Crystal; Case; Theory; Result
InMe2Cl adsorbed on α-cristobalite SiO2(101) with 4.9 single silanols per nm²; coverage 0.61 per nm², intact; r2SCAN+rVV10; "shortest bond from adsorbate In to surface O 2.35 Å; shortest hydrogen bond (O-H···Cl, from the surface's H to the acceptor) 2.14 Å; largest change in In-Cl bond length on adsorption 0.113 Å"
InMe3 adsorbed on hydroxylated monoclinic HfO2(001), with 7.6 bridging OH per nm²; coverage 0.95 per nm², intact; r2SCAN+rVV10; "shortest bond from adsorbate In to surface O 2.29 Å; largest change in In-C bond length on adsorption 0.043 Å"